DFT results

1. 1T-niobium(IV) selenide [P$\bar{3}$m1, no. 164], -1.2% strain applied along the [11$\bar{2}$0] axis: rVV10 density of states within about 0.2 eV of the Fermi level 0.622 states/eV per atom, mean Fermi velocity 4.450 10⁵ m/s, energy relative to the unstrained cell 1.040 meV/atom, uniaxial stress, positive in tension -1.334 GPa
2. AlNiFe$_2$C [P4/mmm, no. 123]: LDA density of states within about 0.2 eV of the Fermi level 0.882 states/eV per atom, spin polarisation near the Fermi level -46.99 %, shear modulus (Hill average) 124.3 GPa, Young's modulus (Hill average) 321.2 GPa, elastic constant C11 533.7 GPa, elastic constant C12 153.6 GPa
3. AgNaKRbF$_6$ [F$\bar{4}$3m, no. 216]: SOGGA density of states within about 0.2 eV of the Fermi level 0.897 states/eV per atom
4. UAsTe [P4/nmm, no. 129], +3% (001) biaxial strain: HSE06 density of states within about 0.2 eV of the Fermi level 0.319 states/eV per atom, spin polarisation near the Fermi level 40.46 %, largest spin moment on one atom 2.064 μB, energy relative to the unstrained cell 23.93 meV/atom, mean in-plane stress, positive in tension 3.831 GPa; vs experiment: unstrained UAsTe (I4/mmm): ordered moment 1.29 μB (for U, neutron diffraction)
5. Ni$_2$TiSi$_6$ [P$\bar{3}$m1, no. 164], -2% (0001) biaxial strain: r2SCAN+rVV10 density of states within about 0.2 eV of the Fermi level 0.342 states/eV per atom
6. V$_2$LaRbO$_6$ [Fm$\bar{3}$m, no. 225]: PBEsol density of states within about 0.2 eV of the Fermi level 0.327 states/eV per atom
7. Fe$_5$Ta$_4$Ge [P4/mmm, no. 123], using the V$_4$Fe$_5$Ge cell parameters: MS-B86bl density of states within about 0.2 eV of the Fermi level 0.607 states/eV per atom, spin polarisation near the Fermi level 60.86 %, largest spin moment on one atom 1.178 μB
8. V$_2$TaHfO$_6$ [R3, no. 146], under 20 GPa pressure: PBEsol density of states within about 0.2 eV of the Fermi level 0.355 states/eV per atom, spin polarisation near the Fermi level 81.57 %, largest spin moment on one atom 1.818 μB
9. SnAl$_2$N [P6$_3$/mmc, no. 194], using the Sc$_2$SnN cell parameters: HSE06 density of states within about 0.2 eV of the Fermi level 0.374 states/eV per atom
10. TiMoCN [P4/mmm], on the lattice of TiZrCN: optB88-vdW density of states within about 0.2 eV of the Fermi level 0.654 states/eV per atom, mean Fermi velocity 4.975 10⁵ m/s
11. In$_2$Ni$_3$AgZr$_2$ [P$\bar{4}$m2, no. 115]: LDA density of states within about 0.2 eV of the Fermi level 0.675 states/eV per atom
12. magnesium ditelluride [R$\bar{3}$m, no. 166]: LDA density of states within about 0.2 eV of the Fermi level 0.192 states/eV per atom, mean Fermi velocity 3.753 10⁵ m/s